We ran LDA on NbW3Ti2C3 (No. 156) and found that its density of states within about 0.2 eV of the Fermi level is 0.457 states/eV per atom.
We ran HSE06 on NaInSiO4 (No. 82) and found that its calculated band gap is 4.53 eV.